Calculated properties

Within r2SCAN+rVV10, the band of the antisymmetric Ge-H stretch of GeH3 bonded to Ge (4 modes per cell) at the reacting site after the step Ge2H6(g) → GeH3* + GeH3* (at the two atoms of one dimer (bare Ge and bare Ge)) on otherwise H-covered Si(001)-2×1 (2.4 nm² cell) (remark: the product may have lower forms) is found to have a mean length of the stretching bonds of 1.529 Å and a Cartesian force constant between the bond's two atoms (along the bond) of 15.7 eV/Å².
The band of the antisymmetric N-H stretch of hydrogen-bonded NH2 bonded to Si (one mode per cell) at the reacting site after the step N-H* + Hf(MeCp)2Me(OMe) → N-Hf(MeCp)2(OMe)* + CH4 on β-Si3N4(0001) with 6.0 NH2 and 6.0 NH per nm² (1.5 nm² cell) was studied in PBEsol (remark: the product may have lower forms), where its mean length of the stretching bonds equals 1.023 Å.
The band of the symmetric Si-O stretch of O bonded to C and Si (mixed with the skeletal bend at Si bonded to C and three O; the higher in wavenumber of 2 such; one mode per cell) at the reacting site after the step O-H* + SiPh(OMe)3 → O-SiPh(OMe)2* + MeOH on OH-terminated α-cristobalite SiO2(101) with 4.9 single Si-OH groups per nm² (1.6 nm² per periodic cell) was studied in r2SCAN+rVV10 (remark: the product may have lower forms), where its mean length of the stretching bonds equals 1.638 Å, its Cartesian force constant between the bond's two atoms (along the bond) equals 23.8 eV/Å² and its share of the named motion in the band equals 30 %.
The band of the symmetric C-H stretch of CH3 bonded to Si (one mode per cell) at the reacting site before the step Cl* + SiMe3* → SiMe3Cl (earlier: SiMe3Cl dissociates at its bond to Cl) on bare Ru(0001) (1.0 nm² cell) was studied in r2SCAN+rVV10, where its mean length of the stretching bonds equals 1.096 Å and its Cartesian force constant between the bond's two atoms (along the bond) equals 29.8 eV/Å².
Within rev-vdW-DF2, the band of the symmetric Ge-H stretch of GeH3 bonded to Si (one mode per cell) at the reacting site after the step GeH4(g) → GeH3* + H* (at the two atoms of one dimer (bare Si and bare Si)) on clean Si0.5Ge0.5(001)-2×1 (2.5 nm² per periodic cell) (remark: the product may have lower forms) is found to have a mean length of the stretching bonds of 1.545 Å.
The band of the O-H stretch of OH bonded to Al (3 modes per cell) on amorphous Al2O3 with 7.2 OH per nm² (1.1 nm² cell) was studied in rev-vdW-DF2 (remark: one small patch, and a learned potential made the glass), where its mean length of the stretching bonds equals 0.968 Å.
Within PBEsol, the band of the antisymmetric C-H stretch of CH3 bonded to C (6 modes per cell) at the reacting site after the step O-H* + Hf(NEtMe)4 → O-Hf(NEtMe)3* + HNEtMe on Ge(100)-(2×1) with coadsorbed OH and H (one pair per dimer, all OH along one edge of the dimer row) (1.3 nm² per periodic cell) (remark: the product may have lower forms) is found to have a mean length of the stretching bonds of 1.104 Å.
Within r2SCAN+rVV10, the band of the antisymmetric N-H stretch of weakly hydrogen-bonded NH2 bonded to Ga (the lower in wavenumber of 2 such; 3 modes per cell) on GaN(0001) with Ga on-top site coverages θ(NH2) = 0.75 and θ(NH3) = 0.25 (1.0 nm² per periodic cell) (remark: the slab has an unscreened polarization field) is found to have a mean length of the stretching bonds of 1.018 Å, a Cartesian force constant between the bond's two atoms (along the bond) of 39.5 eV/Å² and a hydrogen-bond length from H to N of 2.29 Å.
The band of the symmetric Ti-O stretch of O bonded to three Ti (mixed with the motion of the slab's own bonds; the 2nd highest in wavenumber of 3 such; 11 modes per cell) on TiN(111), with a full layer of O in the places of the next N (0.9 nm² cell) was studied in rev-vdW-DF2 (remark: an idealized termination), where its mean length of the stretching bonds equals 1.963 Å.
Within PBEsol, the band of the antisymmetric Hf-O stretch of O bonded to two Hf (mixed with the skeletal bend at Hf bonded to seven O; one mode per cell) at the reacting site before the step (O)2HfCl2* + H2O → (O)2HfCl(OH)* + HCl (earlier: HfCl4 binds at O-H and loses Cl as HCl, then the grafted group loses Cl as HCl to another O-H) on OH-covered monoclinic HfO2(-111) (2.3 terminal OH nm⁻², 2.3 bridging OH nm⁻²) (1.3 nm² per periodic cell) is found to have a mean length of the stretching bonds of 1.916 Å.
Within PBEsol, the band of the symmetric Mo-O stretch of O bonded to Mo (one mode per cell) at the reacting site after the step O-H* + MoO2Cl2 → O-MoO2Cl* + HCl on hydroxylated MgO(111), with 13.1 bridging OH per nm² (0.9 nm² per periodic cell) (remark: the product may have lower forms) is found to have a mean length of the stretching bonds of 1.710 Å.
The band of the C-H stretch of CH bonded to two C (4 modes per cell) at the reacting site after the step aniline → NHPh* + H* (aniline dissociates at a bond to H) on Cu(111) (clean) (0.9 nm² per periodic cell) was studied in PBEsol (remark: the product may have lower forms), where its mean length of the stretching bonds equals 1.096 Å.
Within PBEsol, the band of the S-H stretch of SH2 bonded to Zn (the 4th highest in wavenumber of 6 such; one mode per cell) on zincblende ZnS(110) surface with one H2S adsorbed per surface Zn atom and 1/3 of the molecules dissociated to SH + H (1.2 nm² per periodic cell) is found to have a mean length of the stretching bonds of 1.393 Å.
The band of the antisymmetric C-H stretch of CH3 bonded to N (the higher in wavenumber of 2 such; 3 modes per cell) at the reacting site after the step N-H* + Hf(NMe2)4 → N-Hf(NMe2)3* + HNMe2 on NH2/H-terminated AlN(10-10) (one NH2 on each surface Al, one H on each surface N) (0.9 nm² per periodic cell) was studied in rev-vdW-DF2 (remark: the product may have lower forms), where its mean length of the stretching bonds equals 1.105 Å.
The band of the symmetric C-H stretch of CH3 bonded to C (one mode per cell) at the reacting site after the step EtSH → SEt* + H* (EtSH dissociates at a bond to H) on bare Mo(110) (1.1 nm² cell) was studied in r2SCAN+rVV10 (remark: the product may have lower forms), where its mean length of the stretching bonds equals 1.093 Å and its Cartesian force constant between the bond's two atoms (along the bond) equals 29.8 eV/Å².
Within PBEsol, the band of the symmetric Hf-Cl stretch of Cl bonded to Hf (one mode per cell) at the reacting site after the step O-H* + HfCl4 → O-HfCl3* + HCl on hydroxyl-bearing (111) face of In2O3 (bixbyite structure) with 3.4 OH per nm² in bridging sites (1.8 nm² per periodic cell) (remark: the product may have lower forms) is found to have a mean length of the stretching bonds of 2.404 Å.